| compound | symmetry | method | volume [Å³/atom] |
|---|---|---|---|
| AlGaLiZn2 | F222, no. 22 | MACE-MPA-0 (machine-learned potential) | 18 |
| PtNiGeSi | Pmc21 | AM05 | 14 |